Calculated properties

TiCoSi (P-62m, #189), Ta substituting for Ti, 1/9 substitution by GGA-PBEsol → substitution energy 0.5 eV